Calculated properties

DFT (PBEsol) predicts that Ta diffusion along the Σ11 [1-10] symmetric tilt boundary with a (113) boundary plane in fcc Rh (remark: the same calculation in r2SCAN missed its lab check) has an energy of the substitutional Ta above the most stable state of Ta there of 0.00 eV and an energy of the pair of substitutional Ta and a vacancy on Rh sites above the most stable state of Ta there of 1.58 eV.
RPBE predicts that GB diffusion of Ta in the Σ5 (210)[001] symmetric tilt GB of fcc Cu (remark: the same calculation in r2SCAN missed its lab check) has an energy of the substitutional Ta above the most stable state of Ta there of 0.00 eV, an energy of the pair of substitutional Ta and a vacancy on Cu sites above the most stable state of Ta there of 0.09 eV and an energy of the Ta interstitial or interstitialcy above the most stable state of Ta there of 0.05 eV.